Computed values

formula	system	functional	remark	¹⁷O quadrupole coupling C_Q (eQV_zz/h) [MHz]	ηQ
a-InGaZnO (In:Ga:Zn = 3:1:2)	O atom (neighbours Zn at 1.98 Å (which has 4 O), Zn at 2.04 Å (4 O), In at 2.18 Å (5 O), In at 2.26 Å (5 O); 2.41 Å from the defect) at an O vacancy (charge +2; the missing O was bonded to 2 In and 1 Zn; nearest metals Zn at 2.2 Å, In at 2.6 Å, In at 2.6 Å, Zn at 2.9 Å and In at 3.1 Å)	r²SCAN	such values missed their lab check; a learned potential made the glass; the sign means little, as η is near 1	1.07	0.97